crystal & symmetry & case & method & remark & electron effective mass m* [m0] \\
\hline
ordered Sn0.2Ge0.8S0.2Te0.8 & R3m & - & rev-vdW-DF2 & - & 0.26 \\
Mg3NH3 & Pm-3m & - & GGA-PBEsol & - & 0.45 \\
Li2ZrWO6 & R3 & - & GGA-PBEsol & doubtful & 1.41 \\
HfZr2TiO8 & C222 & -3% uniaxial strain along [100] & GGA-PBEsol & - & 0.85 \\
AlBN2 & P3m1 & - & r²SCAN & - & 0.92 \\
HfSiN2O & Cc & - & rev-vdW-DF2 & - & 0.52 \\
ordered HfSn0.5Si0.5O4 & Imm2 & - & r²SCAN & - & 0.56 \\
Mg5ZnO6 & C2/m & (010) in-plane biaxial strain of +1.5% & GGA-PBE & - & 0.31 \\
WMoTe4 & - & sheet, +6% uniaxial strain along a shortest lattice vector & GGA-PBE & - & 0.39 \\
Na2CaNI & P4/mmm & - & mBJ & - & 0.32 \\
ordered Ge0.5Si0.5O2 & F-43m & - & PBE+U & - & 0.48 \\
ordered Hf0.25Zr0.75O2 & Amm2 & - & r²SCAN & - & 0.87 \\